We ran GGA-PBEsol on a Hf_Pa center in face-centered cubic protactinium metal (1 in 27) and found that its D(E) averaged from about 0.4 eV below to about 0.4 eV above E_F is 1.893 states/eV per atom.